Computed values

At the MACE-MPA-0+D3(BJ) (machine-learned potential) level, α-cristobalite GeO2 (#92) shows an energy relative to the P6222 structure of -66.13 meV/atom.
At the PBE+D3 level, rutile SnO2 shows an energy relative to the P6222 structure of -456.5 meV/atom.